First-principles data

Q: What does PBEsol+SOC give for orthorhombic hafnium oxide [#31] (remark: doubtful)?
A: The hole mass (harmonic mean over directions) is 3.293 m_e.

Task: estimate the r2SCAN result for Mg2SeS [Pca21] (2 + 2 superlattice) (remark: doubtful).
Answer: hole mass (harmonic mean over directions) 0.765 m_e

Task: estimate the HSEsol result for monoclinic Li<sub>3</sub>AgH<sub>4</sub>S<sub>4</sub> [#3].
Answer: hole mass (harmonic mean over directions) 0.956 m_e

Task: estimate the r2SCAN result for rhombohedral CdZn<sub>5</sub>Se<sub>3</sub>S<sub>3</sub> [#146] (2/2 SL).
Answer: hole mass (harmonic mean over directions) 0.396 m_e

Task: estimate the LDA result for monoclinic RbHTe [#11].
Answer: hole mass (harmonic mean over directions) 0.672 m_e

Task: estimate the r2SCAN result for ZnCdTaN3 [Cm, No. 8] (1 + 1 superlattice).
Answer: hole mass (harmonic mean over directions) 1.356 m_e

Q: What does r2SCAN give for RbScSeS [Pm] (3 + 3 superlattice) (remark: doubtful)?
A: The hole mass (harmonic mean over directions) is 0.586 m_e.

Q: What does PBEsol give for hexagonal bismuth indate [#194]?
A: The hole mass (harmonic mean over directions) is 1.361 m_e.